- gas-phase dissociative ionization e⁻ + GeH3Ph → GeH2Ph⁺ + H + 2 e⁻: PBE0-D3(BJ)//ωB97X-D3(BJ) (remark: not checked against measurements) thermochemical threshold energy at 0 K 10.15 eV
- bare W(110), ordered monolayer of the phosphonic acid C4H11O3P (R-PO(OH)2 → RPO3H* + ½ H2, R = butyl), 4.04 molecules per nm², 2 per cell: rev-vdW-DF2 (remark: this kind of calculation missed its lab check) monolayer thickness (from the uncoated surface's top atom to the molecules', not counting H) 7.0 Å
- MoOBr$_{3}$ adsorbed on the Mo(321) surface: rev-vdW-DF2 (remark: this method missed its lab check on binding energies; some starts fell apart, so it may be short-lived) harmonic free energy of adsorption at 10 Pa (200 °C) -5.30 eV, harmonic free energy of adsorption at 10 Pa (300 °C) -4.99 eV, harmonic free energy of adsorption at 10 Pa (400 °C) -4.69 eV
- an isolated pair of neutral Cu and Ir atoms, lowest electronic state found, spin-unrestricted: scalar-relativistic r²SCAN net number of unpaired spins (0.8 Å apart) 0.00, net number of unpaired spins (0.9 Å apart) 0.00, net number of unpaired spins (1 Å apart) 0.00, net number of unpaired spins (1.1 Å apart) 0.00, net number of unpaired spins (1.2 Å apart) 0.00, net number of unpaired spins (1.3 Å apart) 0.00
- Sr-substituted m-phase Hf$_{0.5}$Zr$_{0.5}$O$_{2}$ (P21/c) with a Sr cation fraction of 3.12% and a compensating O-vacancy fraction of 1.56%, epitaxial constraint: polar phase (111), biaxial strain -1%, orientation of lowest energy for this phase, 1 SQS, Zr$_{16}$Hf$_{15}$SrO$_{63}$: r²SCAN (remark: not checked against measurements; the monoclinic phase is strongly distorted) shortest edge of the pseudocubic cell 5.083 Å, middle edge of the pseudocubic cell 5.181 Å, longest edge of the pseudocubic cell 5.403 Å
- a-Si$_{3}$N$_{4}$ with 4.3 NH$_{2}$/nm² and 4.3 NH/nm², reaction N-H* + RuCpEt(CO)2 → N-RuEt(CO)2* + CpH (RuCpEt(CO)2 = dicarbonyl(cyclopentadienyl)(ethyl)ruthenium) at a full inhibitor layer of acetylacetone (enol) (bound by Hacac + NH2* → C5H7O2* + NH3; 3.4 per nm²), less one molecule per cell,, 1.16 nm² supercell: rev-vdW-DF2//r²SCAN+rVV10 (remark: not checked against measurements; its edge-sharing tetrahedra may be unusually reactive; one patch of a glass that a learned potential made; the slab has a lower form) reaction energy (from the separated reactants to the adsorbed products) 1.57 eV
- SiMe3(NHSiMe3) adsorbed on Si0.5Ge0.5(100)-(2×1), with one H on each dimer atom, molecular adsorption, coverage 0.82 nm⁻²: r²SCAN+rVV10 (remark: not checked against measurements; one random arrangement of the alloy) adsorption energy (negative if bound) -0.50 eV
- fluorinated bixbyite In2O3(111), with 10.1 F per nm², surface In atom (bonded to 3 O and 3 F; 1.9 Å below the surface's top heavy atom; one of 3 alike): PBEsol ΔSCF on r²SCAN+rVV10 geometries (remark: its lab check passed, but had no case like this; one of several forms of this termination) core-level In 3d5/2 binding-energy shift (relative to the substrate's own line) 0.71 eV
- indium aluminum nitride InAl$_{7}$N$_{8}$ in Cm, No. 8, Hf atom occupying an Al lattice site, ordered alloy, Wyckoff position 4b coordinated by 4 N atoms at 1.89 Å on average, using elemental reservoirs: rev-vdW-DF2 with HSE06 band edges (remark: a lower state may be missing; not checked against measurements) formation energy with Fermi level in mid gap 0.31 eV, most stable charge with Fermi level in mid gap 1 e
- MnP-type NiSi(010) surface with an annealed, randomly deposited O coverage of 4.4 nm⁻², average of 2 samples, 114 Å² surface supercell: r²SCAN + Boltzmann transport (remark: this method missed its lab check on pure metals) diffuseness 1 - p of electron scattering (share of drift momentum lost, 0 if specular) 0.874, added resistivity times thickness per surface of a thick film (averaged over current directions) 18.94 μΩ cm nm, added resistivity times thickness per surface of a thick film (current along [100]) 15.24 μΩ cm nm, added resistivity times thickness per surface of a thick film (current along [001]) 22.65 μΩ cm nm
- amorphous InGaZnO$_{4}$ with a low mass density of 5.53 g cm⁻³, Zn atom (bonded to 4 O; 3.72 Å from the defect) at interstitial H (charge +1; as a hydroxyl; nearest metals In at 2.6 Å, In at 2.6 Å, Ga at 2.8 Å, Zn at 3.1 Å and In at 3.1 Å): r²SCAN (remark: not checked against measurements; a learned potential made the glass; includes a lasting rearrangement of the glass; without the cell's charged background, about 0.2 eV higher per unit of positive charge; with the core hole its sign may differ) initial-state Zn 1s binding-energy shift (relative to its element's mean in the defect-free film) 0.04 eV, initial-state Zn 1s binding-energy shift (relative to the same atom without the defect) -0.03 eV
- non-crystalline In-Zn oxide of metal composition In:Zn = 1:5, Zn atom (bonded to 4 O; 2.60 Å from the defect) at an O vacancy (charge +2; the missing O was bonded to 4 Zn; nearest metals Zn at 1.9 Å, Zn at 2.3 Å, Zn at 2.3 Å, Zn at 2.6 Å and Zn at 3.1 Å): r²SCAN (remark: such values missed their lab check; a learned potential made the glass) quadrupole coupling C_Q of ⁶⁷Zn -19.3 MHz, field-gradient asymmetry η 0.69